{"compound": "HfCu3S4", "space_group": "P-43m", "system": "on the lattice of HfAg3S4", "method": "HISS", "lowest optical-branch frequency at the BZ center (negative for an imaginary mode) [cm⁻¹]": -107.3}
{"compound": "La₄Pd₃PtBi₄", "space_group": "P-43m", "method": "DFT-HSE06", "Hill-averaged Poisson ratio": 0.292, "aggregate compressional wave velocity VP [km s⁻¹]": 3.655, "S-wave velocity of the polycrystalline material [km s⁻¹]": 1.980, "Debye temperature from elastic constants [K]": 218.1}
{"compound": "Pd₅Al₃", "space_group": "Cmmm", "method": "DFT-PBEsol", "Debye temperature from elastic constants [K]": 387.6}
{"compound": "Pt2InF8", "space_group": "C2/m", "system": "+1% biaxial strain in the (010) plane", "method": "DFT-PBEsol", "volume per atom [Å^3/atom]": 15.2}
{"compound": "Ag2ZnI4", "space_group": "P-42m", "method": "DFT-PBEsol", "directionally averaged hole effective mass (harmonic mean) [m_0]": 0.491, "G_VRH [GPa]": 6.99, "E_VRH [GPa]": 18.60, "elastic stiffness constant C11 [GPa]": 24.40, "elastic stiffness constant C12 [GPa]": 12.37}
{"compound": "HfScRh₂Cu₂Si₄", "space_group": "C222", "method": "HSEsol+SOC", "volume per atom [Å^3/atom]": 14.4}
{"compound": "Hf₃VAl₂C₂", "space_group": "P3m1", "method": "DFT-PBEsol", "elastic stiffness constant C44 [GPa]": 117.6, "Hill-averaged Poisson ratio": 0.205, "aggregate compressional wave velocity VP [km s⁻¹]": 5.594, "S-wave velocity of the polycrystalline material [km s⁻¹]": 3.409, "Debye temperature from elastic constants [K]": 453.5}
{"compound": "MgGa", "space_group": "Cmmm", "method": "r2SCAN+D3(BJ)", "average DOS within approximately ±0.4 eV of the Fermi level [states/eV per atom]": 0.306}